Calculated properties

MS-PBEl run on Ga₃Al₂P₃Sb₂ [R3m], substitutional Si on the Sb site (next to 4 Ga), 1 in 8 finished: density of states within about 0.4 eV of the Fermi level = 0.072 states/eV per atom
DFT-PBEsol run on Sr₃CaAu₂Zn₆ [Pm] finished: formation energy = -0.4 eV/atom